hcp hafnium, isolated Ge solute atom; r²SCAN; solution energy of Ge on the Hf site: -0.64 eV; solution energy of Ge on the Hf site at saturation: 1.51 eV; ΔV per Ge-for-Hf substitution: -9.7 Å3